Computed values

Q: What does LAK on r2SCAN geometries give for an In atom (bonded to 6 O; 3.50 Å from the defect) at interstitial H (charge -1; as a hydroxyl; nearest metals Ga at 2.4 Å, Ga at 2.5 Å, In at 2.6 Å, In at 2.7 Å and Zn at 3.2 Å) in In-Ga-Zn oxide (amorphous, 3:1:2 metal atomic ratio) (remark: such values missed their lab check, which had only other elements; a learned potential made the glass; it may ionize in a larger cell; metals trap two of the electrons, and in HSE06 such forms are almost never as stable as charge +1)?
A: The indium-115 quadrupolar coupling C_Q is -285 MHz.

Q: What does r2SCAN on r2SCAN+rVV10 geometries give for a C atom (in C2H6Ga; bonded to 3 H and Ga; one of 2 alike) of the adsorbed product of the step N-H* + GaMe3 → N-GaMe2* + CH4 on GaN(10-10), with one NH2 on each top Ga and one H on each top N (coverage 1.01 per nm²) (remark: the product may have lower forms)?
A: The Bader atomic charge q(C) in the electronic ground state is -0.37 e, the C Bader charge (core-hole state, incl. hole charge) is -1.18 e, the Bader electrons gained by the adsorbate upon core-hole creation (overestimates the charge transfer) is 0.20 and the range (max − min) of C 1s shifts over like atoms in the initial-state approximation is 0.06 eV.

Task: estimate the result of a mean-field microkinetic model on r2SCAN+rVV10//rev-vdW-DF2 (worse than guessing on published processes) for thermal ALD of RuSi on Ru/Si-terminated CsCl-type RuSi(110) from Ru(dmbd)(CO)3, then SiCl4, then H2 (doses: 10 Pa for 2 s then 100 Pa for 10 s then 100 Pa for 10 s, with 5 s purges, dmbd: 2,3-dimethylbutadiene) (remark: this model missed its lab check; growth from the precursor alone may be false; the model has no sink for the precursor's carbon, so any that stays limits growth; some by-products' volatility is assumed; no growth of RuSi; that may be false, as this functional puts deposition too far uphill).
Answer: net Ru deposition per ALD cycle at 200 °C 0.00 atoms/nm² and net Si deposition per ALD cycle at 200 °C 0.00 atoms/nm²

Task: estimate the LAK ΔSCF on r2SCAN geometries result for an In atom (neighbours O at 2.02, 2.11, 2.12, 2.17 and 2.18 Å; nearest metal Zn at 2.92 Å) in In-Ga-Zn oxide (amorphous, 10:1:1 metal atomic ratio) (quenched structure 5, no defects) (remark: not checked against measurements; a learned potential made the glass).
Answer: core-electron binding energy shift ΔCEBE of In 3d from the In mean in the defect-free film -0.05 eV

Task: estimate the HISS result for an O vacancy with 2 Al in place of 2 Hf beside it near the interface of amorphous HfO2 on amorphous In2O3 (2.0 Å into the amorphous HfO2 from interface 1) (remark: one site in one model; a lower state of another sort isn't counted; a lower structure may be missing; the defect moves or rebonds away from this site; a hybrid's energy for a metal is a doubtful reference; not checked against measurements).
Answer: passivation reaction energy (negative if exothermic) exchanging atoms with fcc Al and hcp Hf (Fermi level at mid-gap of amorphous In2O3) 6.67 eV

Q: What does HSE06 give for the carbon–gallium complex (C_As–Ga_As) in gallium arsenide (ground-state structure at each charge state q) (remark: the spin is unsure)?
A: The CTL (0/-1) referenced to the valence band edge, cell volume changed hydrostatically by -1.5% is 0.342 eV, the CTL (0/-1) referenced to the valence band edge, cell volume changed hydrostatically by +1.5% is 0.359 eV, the defect level (0/-1) above Ev with -2% biaxial strain in the (001) plane, in the energetically preferred orientation is 0.308 eV, the defect level (0/-1) above Ev with +2% biaxial strain in the (001) plane, in the energetically preferred orientation is 0.232 eV, the thermodynamic transition level (0/-1) relative to the valence band maximum, uniaxial stress along [110] giving -1% strain, energetically preferred orientation is 0.276 eV and the thermodynamic transition level (0/-1) relative to the valence band maximum, uniaxial stress along [110] giving +1% strain, energetically preferred orientation is 0.339 eV.

Q: What does r2SCAN+rVV10 give for rock-salt ZnO co-doped with 25 at.% Na and 25 at.% Al (cation basis) (zero pressure, one Zn24Na12Al12O48 SQS)?
A: The average effective coordination number of O is 4.9 and the mean bond distance of O to its bonded neighbours is 2.054 angstrom.

Q: What does r2SCAN give for an O atom (bonded to 3 In and 1 Ga; 2.44 Å from the defect) at an O vacancy holding two H (charge 0; as two H on metals; the missing O was bonded to 1 In and 2 Ga; nearest metals Ga at 2.0 Å, Ga at 2.1 Å, In at 2.4 Å, In at 2.9 Å and Ga at 3.6 Å) in amorphous ternary oxide containing indium and gallium in a mole ratio of 2 to 1 (remark: such values missed their lab check; a learned potential made the glass; the sign means little, as η is near 1)?
A: The ¹⁷O C_Q is 3.38 MHz and the quadrupolar asymmetry is 0.92.

Q: What does optB88-vdW on rev-vdW-DF2 geometries give for an ordered monolayer of the phosphonic acid C6H7O3P (R-PO(OH)2 → RPO3H* + H*, R = phenyl, H* on a surface anion) on bare hex-La2O3(0001) (2.99 molecules/nm², 2 per cell) (remark: not checked against measurements; protons moved, so the layer isn't quite the equation's product; includes a rearrangement of the surface)?
A: The energy of reaction per attached molecule starting from the unfunctionalised substrate and the gas (negative if downhill) is -4.09 eV.

Q: What does DD-r2SCAN give for C on N's site next to C on N's site in wurtzite AlN [P63mc] (in its lowest form at each charge) (remark: not checked against measurements)?
A: The lowest principal value of the elastic dipole tensor for q = -1, EF = E_VBM (positive = expansive) is -0.2 eV, the elastic dipole P_mid (intermediate eigenvalue, positive for outward expansion of the crystal), charge -1, EF = VBM is 17.2 eV and the largest eigenvalue of the defect force-dipole tensor at charge -1, with the Fermi level at the valence band edge (positive when the defect expands the lattice) is 17.2 eV.

Q: What does transition-state theory on rev-vdW-DF2//r2SCAN+rVV10 give for the reaction (O)2SiH(NMe2)* + H2O → (O)2SiH(OH)* + HNMe2 (co-reactant's ligand exchange; following O-H* + SiH(NMe2)3 → O-SiH(NMe2)2* + HNMe2 and then O-H* + O-SiH(NMe2)2* → (O)2SiH(NMe2)* + HNMe2; the grafted Si is bonded to two O of the surface) on amorphous SiO2 with 4.1 OH per nm² (1.45 nm² cell) (remark: r2SCAN+rVV10 missed its lab check on barriers; one patch of a glass that a learned potential made)?
A: The log10 of the pseudo-first-order rate constant (s⁻¹) for reaction of a free site with the gas at 1 Torr and 100 °C is -0.2, the log10 of the pseudo-first-order rate constant (s⁻¹) for reaction of a free site with the gas at 1 Torr and 200 °C is 0.1, the log10 of the pseudo-first-order rate constant (s⁻¹) for reaction of a free site with the gas at 1 Torr and 300 °C is 0.3, the log10 of the pseudo-first-order rate constant (s⁻¹) for reaction of a free site with the gas at 1 Torr and 400 °C is 0.5, the log10(k/s⁻¹) from the adsorbed state at 100 °C is 4.3 and the log10(k/s⁻¹) from the adsorbed state at 200 °C is 5.9.

Task: estimate the optB88-vdW//rev-vdW-DF2 result for cleavage of hydrogen from surface-bound SiHF, with SiF and H both staying adsorbed, on Mo5Si3(110) terminated by silicon (remark: not checked against measurements).
Answer: reaction energy at infinite separation of the adsorbed species -0.14 eV

Q: What does LAK on r2SCAN geometries give for a Ga atom (neighbours O at 1.80, 1.80 and 1.92 Å; nearest metal Ga at 2.80 Å; 1.65 Å from the defect) with the most spin in its sphere at an O vacancy with one H 3.6 Å away (charge 0; as H on metal; the missing O was bonded to 2 Ga and 1 Zn; the metals nearest to the vacant site are Ga at 1.6 Å, Ga at 1.8 Å, Zn at 2.1 Å, Ga at 3.2 Å and Ga at 3.3 Å) in amorphous ternary oxide containing gallium and zinc in a mole ratio of 2 to 1 (remark: not checked against measurements; a learned potential made the glass; the isotropic part lacks core polarization; this form is never the stable one in HSE06)?
A: The isotropic hyperfine parameter for ⁶⁹Ga is 1044 MHz, the principal hyperfine parameter Aii(⁶⁹Ga), smallest by absolute value is 974 MHz, the principal ⁶⁹Ga hyperfine coupling constant of intermediate magnitude is 976 MHz and the ⁶⁹Ga hyperfine principal value (largest in magnitude) is 1181 MHz.

Q: What does ωB97M-V//ωB97X-D3(BJ) give for the protonolysis reaction SiCl(CH3)2(OH)(g) + H2O(g) → SiCl(CH3)(OH)2(g) + CH4(g)?
A: The ΔHr(T = 298 K) is -109.7 kJ/mol, the Gibbs free energy of reaction at 100 °C and 1 bar is -106.0 kJ/mol, the Gibbs free energy of reaction at 200 °C and 1 bar is -104.8 kJ/mol, the Gibbs free energy of reaction at 300 °C and 1 bar is -103.5 kJ/mol and the Gibbs free energy of reaction at 400 °C and 1 bar is -102.2 kJ/mol.

Q: What does BEEF-vdW on rescaled rev-vdW-DF2 geometries give for Pd-doped Rh(111) (one substitutional dopant, site 2.2 Å below the surface) (remark: the same calculation in rev-vdW-DF2 missed its lab check on pure metals)?
A: The substitution energy of Pd for Rh relative to bulk Pd and bulk Rh is 0.34 eV and the solute segregation energy (zero at the corresponding site 4.3 Å deep, negative where this site is more stable) is 0.01 eV.

Q: What does rev-vdW-DF2 give for the band of the N-H stretch of NH bonded to Hf and Si (one mode per cell) at the reacting site after the step N-H* + N-HfCl3* → (N)2HfCl2* + HCl (earlier: HfCl4 binds at N-H and loses Cl as HCl) on β-Si3N4(0001) functionalized with NH2 at 6.0/nm² and NH at 6.0/nm² (simulation cell of 1.5 nm²) (remark: the product may have lower forms)?
A: The bond length averaged over the stretching bonds is 1.030 angstrom.

Task: estimate the r2SCAN + one-dimensional multiphonon theory with HSE06 coupling result for the carbon–fluorine complex (C_i–F_i) in silicon (spin magnetic moments of 1 and 0 μB in charge states 0 and -1, respectively) (remark: other routes probably dominate; such values missed their lab check badly, and real capture can be far faster).
Answer: direct NMP electron capture cross section, 300 K, charge state 0 9.8e-16 cm²

Task: estimate the rev-vdW-DF2 result for an ordered monolayer of the phosphonic acid C11H23O3P (R-PO(OH)2 → RPO3H* + ½ H2, R = undec-10-enyl) on Cu(100) (clean surface) (remark: not checked against measurements; a small difference, which magnifies errors; at one density or more, a proton has passed between the heads, so the equation gives their average form).
Answer: differential reaction energy per molecule from 4.51 to 5.26 molecules/nm² (negative = favorable) -2.1 eV

Q: What does RPBE on rescaled r2SCAN geometries give for (111) cleavage of iron monoaluminide [#221] (cleaved between atomic layers 0.82 Å apart, one surface Fe-terminated and the other Al-terminated) (remark: not checked against measurements)?
A: The relaxed W_sep (1×1 cell, total for the two surfaces) is 5.55 J m⁻², the ideal work of separation W_sep to create two unrelaxed surfaces is 5.75 J m⁻² and the maximum traction under rigid separation (estimated at the r2SCAN peak-traction opening) is 32.9 GPa.

Q: What does r2SCAN give for an O atom (bonded to 2 Ga and 1 Zn; 3.72 Å from the defect) at an O vacancy with one H 2.4 Å away (charge -1; as H on metal; the missing O was bonded to 1 Ga and 2 Zn; the metals nearest to the vacant site are Ga at 1.4 Å, Zn at 1.6 Å, Zn at 1.7 Å, Ga at 3.3 Å and Ga at 3.4 Å) in amorphous ternary oxide containing gallium and zinc in a mole ratio of 1 to 1 (remark: such values missed their lab check; a learned potential made the glass; metals trap two of the electrons)?
A: The ¹⁷O C_Q is 6.20 MHz and the quadrupolar asymmetry is 0.46.

Q: What does ωB97M-V/C-PCM//B3LYP-D4 give for the reaction producing ScF(OH)(OOH)(H2O) plus Sc(OH)2(NH2)(H2O) from Sc(OH)2(NHScF(OH)(H2O))(H2O) and H2O2 in aqueous medium (1 M undissociated species in pure water, implicit solvent only) (remark: checked against only a few measurements)?
A: The ΔG_rxn at 25 °C is -62.6 kJ/mol.

Task: estimate the HSE06 result for a Si atom (bonded to 3 Si at 2.33 to 2.47 Å; 3.8 Å from the defect's centre; 4.3 Å into the Si from the interface) at a Si vacancy (charge 0; 4.6 Å into the Si from the interface) in a stack of HfO2-covered Si(001) (remark: one small model of the interface; atoms move off their sites; the defect has rebonded away from its first site).
Answer: q_IAO(Si) in the ground state 0.03 e

Q: What does RPBE//rev-vdW-DF2 give for NH2NH adsorbed on the (10-15) face of ruthenium with an existing adlayer of 1.8 acac/nm² (1.69 nm² cell, acac: acetylacetonate) (remark: the same calculation in rev-vdW-DF2 missed its lab check on clean surfaces; the clean surface's cell may differ in width)?
A: The adsorption energy difference from the bare surface (positive if weaker) is 0.28 eV.

Q: What does PBEsol on HSE06 geometries give for the fluorine–hydrogen complex (F_O–H_i) in theta-alumina (charge -1, spin 1/2, on the O site with 3 Al at a mean 1.83 Å, about C1 symmetry, nucleus: H with 2 Al at 1.65 to 1.66 Å, part of the defect, 2.86 Å from the atom with the most spin) (remark: this charge is never the stable one)?
A: The ¹H isotropic hyperfine coupling constant is 17.0 MHz, the ¹H anisotropic hyperfine constant b (A∥ = a + 2b) is 3.58 MHz and the atomic spin population (Voronoi partitioning) is 0.032 electrons.

Task: estimate the r2SCAN ΔSCF on r2SCAN+rVV10 geometries result for a surface O atom (bonded to 3 Hf, and to V of the adsorbate; 1.3 Å below the adsorbate-free surface's top heavy atom) beside the adsorbed product of the step O-H* + VOCl3 → O-VOCl2* + HCl on surface-hydroxylated m-HfO2(-111) (2.3 OH_t and 2.3 OH_br per nm²) (adsorbed at an areal density of 0.76/nm²) (remark: its lab check passed, but had no case like this; the product may have lower forms).
Answer: O 1s core ionization energy (relative to the vacuum level of the surface with no adsorbate, calibrated using one experimental peak) 535.36 eV, O 1s CLS relative to the substrate component 0.16 eV, initial-state O 1s chemical shift referenced to the substrate signal 0.31 eV and final-state component of the O 1s CLS (referenced to the substrate line) -0.15 eV

Q: What does r2SCAN give for an O atom (bonded to 2 Ga and 2 Zn; 3.01 Å from the defect) at an O vacancy holding one H (charge -1; as H on metal; the missing O was bonded to 2 Ga and 1 Zn; nearest metals Ga at 1.5 Å, Ga at 1.6 Å, Zn at 2.0 Å, Ga at 3.5 Å and Zn at 3.5 Å) in amorphous In-Ga-Zn oxide (In:Ga:Zn = 1:3:2) (remark: not checked against measurements; a learned potential made the glass; metals trap two of the electrons, and in HSE06 such forms are almost never as stable as charge +1; without the cell's charged background, about 0.2 eV higher per unit of positive charge; with the core hole its sign may differ)?
A: The initial-state O 1s core-level binding energy shift relative to the O average in the defect-free film is 0.07 eV and the defect-induced initial-state shift in the O 1s binding energy of the same atom is -0.20 eV.

Task: estimate the TASK result for an As monovacancy near the interface of HfO2-capped, Ga-terminated GaAs(001) (at 7.6 Å into GaAs off interface 1, the cation-terminated GaAs (001) upper face bordering HfO2, with bonds to 4 Ga) (remark: one site in one model; shallow levels aren't counted; the defect moves or rebonds away from this site).
Answer: preferred charge state in the p-type limit (Fermi level at the GaAs VBM) 1 e and stable charge state at the CBM of GaAs -3 e

Task: estimate the r2SCAN + Kubo-Greenwood on PBEsol geometries result for randomly distributed S_Si substitutional defects in nickel monosilicide [#62] (3.1 defects per 100 lattice sites, i.e. 6% of the Si sublattice, static lattice, directionally averaged).
Answer: residual resistivity ρ0 37.8 μΩ cm and ratio of residual resistivity ρ0 to defect content 12 μΩ cm per % of sites

Q: What does r2SCAN give for an In atom (with a share of the trapped electrons; neighbours O at 2.19, 2.20, 2.40 and 2.43 Å; nearest metal Zn at 2.85 Å; 1.94 Å from the defect) at an O vacancy (charge 0; the missing O was bonded to 1 In and 3 Zn; nearest metals Zn at 1.5 Å, In at 1.9 Å, Zn at 2.3 Å, Zn at 2.5 Å and Zn at 3.7 Å) in In-Ga-Zn oxide (amorphous, 2:1:2 metal atomic ratio) (remark: such values missed their lab check, which had only other elements; a learned potential made the glass)?
A: The indium-115 quadrupolar coupling C_Q is -283 MHz and the quadrupolar asymmetry is 0.51.

Q: What does r2SCAN give for a Si vacancy near the interface of HfO2/SiO2 on Si(110) (4.4 Å into the Si from interface 1, the upper (110) face of Si against SiO2, at a site bonded to 4 Si) (remark: one site in one model; shallow levels aren't counted; a nearby site is lower; a lower state of another sort isn't counted)?
A: The ground-state charge state in the p-type limit (EF at the Si VBM) is 0.00 e and the stable charge q with the Fermi energy at the bottom of the Si conduction band is -2 e.

Task: estimate the ωB97M-V/SMD//B3LYP-D4 result for the third transition state in the aqueous cleavage of the Si-Ge bond of SiH(OH)2-GeH3 (a cluster model of SiGe) by water (helped by NH3) (3 further explicit waters, etchant at 1 mol/L, associative path; at this point: H transfer).
Answer: charge of the central Si in Knizia's intrinsic atomic orbital scheme 1.65 e and charge of the departing Ge atom in the intrinsic atomic orbital basis -0.09 e

Q: What does ωB97M-V//ωB97X-D3(BJ) give for the gas-phase ligand exchange Rh(MeCp)(chd) + AlCl3 → Rh(chd)Cl + Al(MeCp)Cl2 (chd: 1,3-cyclohexadiene) (remark: not checked against measurements)?
A: The ΔHr(T = 298 K) is 138.6 kJ/mol, the Gibbs free energy of reaction at 100 °C and 1 bar is 129.9 kJ/mol, the Gibbs free energy of reaction at 200 °C and 1 bar is 128.0 kJ/mol, the Gibbs free energy of reaction at 300 °C and 1 bar is 126.2 kJ/mol and the Gibbs free energy of reaction at 400 °C and 1 bar is 124.5 kJ/mol.